First-principles data

Rh (Fm-3m), solute Mo on the (111) surface, unreconstructed, with the B step (close-packed, with a triangular microfacet), on the vicinal (332) surface with terraces 12.3 Å wide, one Mo per 8.0 Å of step, with Mo attached to the step as an adatom / LDA on rescaled PBEsol geometries / Mo site moment, m(Mo) 0.0 μ_B